Computed values

copper substituted for scandium at the symmetrical Σ11 (113)[1-10] tilt boundary in Al3Sc with the L1_2 structure, substituting for Sc 2.1 Å from the boundary plane, one solute atom per 1.11 nm² by r2SCAN (remark: not checked against measurements) => segregation energy from a substitutional site in bulk Al3Sc (negative if bound) -0.05 eV